B2 MoW, +1.5% (001) biaxial strain by DFT-r2SCAN => density of electronic states g(E) within roughly 0.2 eV on either side of the Fermi level 0.484 states/eV per atom, strain energy Es 12.51 meV/atom, mean biaxial stress (tension positive) 8.451 GPa
Sn2Au2CuAg in Cmcm, +2.4% (001) biaxial strain by DFT-PBE => density of electronic states g(E) within roughly 0.4 eV on either side of the Fermi level 0.363 states/eV per atom, mean biaxial stress (tension positive) 2.047 GPa
SnGe in P63/mmc, at 4.5 GPa by DFT (LDA) => theoretical E_gap 0.00 eV
ZrTiNb2N4 in R3m, +2% biaxial strain in the (0001) plane by DFT-r2SCAN (remark: doubtful) => strain energy Es 11.88 meV/atom
4H-germanium, +1.5% (10-10) biaxial strain by Tersoff (force field) (remark: without LO-TO splitting) => highest phonon wavenumber at q = 0 (without LO–TO splitting) 326 cm^-1 [measured: unstrained Ge (diamond type, Fd-3m): highest zone-centre phonon = 301 cm⁻¹ (Raman scattering)]
WReS3Se, sheet, +1.5% uniaxial strain in its plane, at right angles to a shortest lattice vector by rev-vdW-DF2 (remark: doubtful) => work function φ 4.64 eV
AlTiN2 in P-4m2 by TPSS => density of electronic states g(E) within roughly 0.2 eV on either side of the Fermi level 0.557 states/eV per atom, ⟨vF⟩ 3.108 10⁵ m/s
TlCu2Te2 in I4/mmm, +0.5% (001) biaxial strain by PET-MAD-S 1.6 (machine-learned potential) => volume 24.9 Å3/atom
silicon disulfide (SiS2) in P63/mmc by PET-MAD-S 1.6 (machine-learned potential) (remark: doubtful: it includes the strain energy of another functional's geometry) => formation enthalpy -0.15 eV/atom [measured: SiS2 (Ibam): formation enthalpy = -250.6 kJ/mol (298 K)]
Al2YLaO6 in R32, +2.4% (0001) biaxial strain by DFT-PBEsol => hole effective mass mh* harmonically averaged over directions 0.943 m₀, strain energy Es 16.25 meV/atom, mean biaxial stress (tension positive) 10.33 GPa
Ta2YLaO8 in C2, +1.5% (001) biaxial strain by SevenNet-0 (machine-learned potential) => strain energy Es 3.139 meV/atom, mean biaxial stress (tension positive) 2.376 GPa
Bi3In5 in I4/mcm, at 4 GPa by DFT-r2SCAN => unit cell dimension a 8.255 Å, unit-cell parameter c 12.59 Å, ρ 9.298 g/cm3, mean nearest-neighbour distance 3.129 Å, d_min(In–first shell) 3.117 Å, distance from In to its farthest first-shell neighbor 3.800 Å [measured: Bi3In5 (tetragonal, I4/mcm) at ambient pressure: a = 8.544, c = 12.68 Å]
BiRb3SbCl9 in P3m1 by HSE06@PBE => theoretical direct gap Eg,dir 3.598 eV
Zn3BeTe4 in Cm by DFT-PBE => d_min(Zn–first shell) 2.647 Å, distance from Zn to its farthest first-shell neighbor 2.682 Å
PdSc2EuSi3 in Pnma by PBE+U => volume 19.3 Å3/atom
Bi2BrICl4, isolated sheet by DFT-PBEsol (remark: doubtful) => conduction band minimum below the vacuum level 4.26 eV